With HSE06 hybrid DFT, we obtain for Hg on Si's site in 4H-SiC (space group P63mc) (on the hexagonal site of Si, net spin 3 μB at charge +1 and 2 μB at charge 0) (remark: such energies were too low in their lab check) a vertical emission energy for radiative electron capture at charge state +1 of 2.33 eV, a Franck-Condon photoionization energy for electron release from charge 0 of 2.87 eV, a photon energy of vertical emission on hole capture at charge 0, if radiative of 0.27 eV and a vertical optical ionization energy, hole to the valence band, initial charge state +1 of 0.81 eV.
Calculations on Os substituting for Hf (OsHf) in baddeleyite-type HfO2 (total magnetic moment 0 μB for q = -2 and 1 μB for q = -3) with r2SCAN meta-GGA (remark: a lower electronic state was found; one charge is never the lowest (negative U); the host also self-traps holes; such energies were too low in their lab check) yield a photon energy of vertical emission on hole capture at charge -3, if radiative of 2.07 eV.
Calculations on a Si vacancy defect (VSi) in alpha-quartz SiO2 (total magnetic moment 1 μB for q = -3 and 0 μB for q = -4, metastable configuration at q = -4) with r2SCAN meta-GGA (remark: an unsure charge correction; such energies were too low in their lab check) yield a vertical emission energy for radiative electron capture at charge state -3 of 0.27 eV, a Franck-Condon photoionization energy for electron release from charge -4 of 2.76 eV, a photon energy of vertical emission on hole capture at charge -4, if radiative of 3.85 eV and a vertical optical ionization energy, hole to the valence band, initial charge state -3 of 6.33 eV.
Calculations on Ge substituting for N (GeN) in hexagonal GaN (total magnetic moment 1 μB for q = +4 and 2 μB for q = +3, metastable configuration at q = +4) with HISS (remark: it has rearranged away from the named sites; one charge is never the lowest (negative U); the same atoms are lower as another defect; the spin is unsure; a lower electronic state was found; such values missed their lab check) yield a vertical emission energy for radiative electron capture at charge state +4 of 1.34 eV and a vertical optical ionization energy, hole to the valence band, initial charge state +4 of 2.72 eV.